First-principles data

Q: What does VASP (PBE) give for Sn in the Si(001) surface at a strain of +1.9% and Sb chemical potential Δμ = −0.48 eV?
A: The E_surf is 0.770 J/m2, the clearing chemical potential is -0.966 eV, the mean surface stress is -0.0261 N/m and the distance from a phase boundary is 0.42 eV.